Calculated properties

gas-phase dissociative attachment (e + C$_{3}$F$_{3}$ → C$_{2}$F + CF$_{2}$⁻), parent molecule: trifluoropropargyl radical by CCSD(T)//ωB97X-D3(BJ) (remark: not checked against measurements) => thermochemical threshold energy at 0 K 3.81 eV
the gas-phase dissociative electron attachment e⁻ + YCl2(NCO) → YCl(NCO)⁻ + Cl by ωB97M-V//ωB97X-D3(BJ) (remark: not checked against measurements) => thermochemical threshold energy at 0 K 3.75 eV
the gas-phase dissociative ionization e⁻ + CrCl → Cr + Cl⁺ + 2 e⁻ by B2GP-PLYP-D3(BJ)//ωB97X-D3(BJ) (remark: not checked against measurements) => thermochemical threshold energy at 0 K 16.73 eV
gas-phase dissociative electron attachment e⁻ + Ge(iPr)Cl3 → Ge(iPr)Cl2 + Cl⁻ by ωB97M-V//ωB97X-D3(BJ) (remark: not checked against measurements) => thermochemical threshold energy at 0 K 0.43 eV
the gas-phase dissociative electron attachment e⁻ + EtCOMe → CH3C(O)CH2 + CH3⁻, parent molecule: 2-butanone by PBE0-D3(BJ)//ωB97X-D3(BJ) (remark: not checked against measurements) => thermochemical threshold energy at 0 K 3.55 eV
WF⁺ + OH⁻ channel in the electron-impact ion-pair dissociation of gas-phase WF(OH) by ωB97M-V//ωB97X-D3(BJ) (remark: not checked against measurements; a ground state's spin is unsure) => thermochemical threshold energy at 0 K 11.86 eV
electron-induced loss of a singly charged fluorine cation from gas-phase BHFCl leaving neutral BHCl and 2 free electrons by B2GP-PLYP-D3(BJ)//ωB97X-D3(BJ) (remark: not checked against measurements) => thermochemical threshold energy at 0 K 24.53 eV
gas-phase dissociative ionization e⁻ + SiMe2(OEt) → SiMe2⁺ + OEt + 2 e⁻ by PBE0-D3(BJ)//ωB97X-D3(BJ) (remark: not checked against measurements; a structure keeps a stray imaginary mode) => thermochemical threshold energy at 0 K 11.29 eV
loss of a neutral Se atom on electron ionization of gaseous Se(OH) to leave OH⁺ and 2 free electrons by r²SCAN-D4//ωB97X-D3(BJ) (remark: not checked against measurements) => thermochemical threshold energy at 0 K 15.85 eV
the gas-phase dissociative ionization e⁻ + ZrCl4(CO) → ZrCl4 + CO⁺ + 2 e⁻ by PBE0-D3(BJ)//ωB97X-D3(BJ) (remark: not checked against measurements) => thermochemical threshold energy at 0 K 14.25 eV
gas-phase dissociative electron attachment e⁻ + TiCl(OMe)3 → Ti(OMe)3 + Cl⁻ by ωB97M-V//ωB97X-D3(BJ) (remark: not checked against measurements) => thermochemical threshold energy at 0 K 0.57 eV
gas-phase ion-pair formation e⁻ + GaMe2F → GaMe2⁺ + F⁻ + e⁻ by CCSD(T)//ωB97X-D3(BJ) (remark: not checked against measurements) => thermochemical threshold energy at 0 K 8.51 eV
dissociation of an isolated CrOCl$_{4}$ molecule into CrCl$_{4}$ and O⁻ upon capture of a free electron by B2GP-PLYP-D3(BJ)//ωB97X-D3(BJ) (remark: not checked against measurements) => thermochemical threshold energy at 0 K 0.93 eV
the gas-phase dissociative electron attachment e⁻ + Hf(SiMe3)Cl3 → Hf(SiMe3)Cl2 + Cl⁻ by ωB97M-V//ωB97X-D3(BJ) (remark: not checked against measurements) => thermochemical threshold energy at 0 K 1.95 eV
the gas-phase dissociative electron attachment e⁻ + TiCpBr → TiCp⁻ + Br by PBE0-D3(BJ)//ωB97X-D3(BJ) (remark: not checked against measurements; a ground state's spin is unsure) => thermochemical threshold energy at 0 K 4.51 eV
the gas-phase ion-pair formation e⁻ + Ru(CO)4(PH3) → Ru(CO)3(PH3)⁻ + CO⁺ + e⁻ by PBE0-D3(BJ)//ωB97X-D3(BJ) (remark: not checked against measurements) => thermochemical threshold energy at 0 K 14.00 eV